Simulation summary

formula, space group, theory, result
Tl2CsSbTe4, I-42m, r²SCAN+rVV10, density 6.37 g/cm³; cohesive energy 2.70 eV/atom
HfAsTe, Immm, r²SCAN+rVV10, density 9.50 g/cm³; energy above competing phases 1 meV/atom; cohesive energy 5.01 eV/atom; states at Fermi level 0.11 per eV per atom
AlTi2ZrSi, I4/mmm, DFT (r2SCAN), density 4.70 g/cm³; energy above competing phases 2 meV/atom; cohesive energy 5.34 eV/atom; states at Fermi level 0.47 per eV per atom
FeBF5, P4/n, r²SCAN+U, density 3.33 g/cm³